With r2SCAN+rVV10, we obtain for the reaction H(surface) + HBr(g) → Br(surface) + H2(g) on H-capped Ge(100)-(2×1) dimer surface, one H per dimer atom, after Br substitution of 0.8 H per square nanometre (1.28 nm² cell) (remark: this method missed its lab check on metals) a mean ΔE_rxn from zero up to this coverage of -0.89 eV.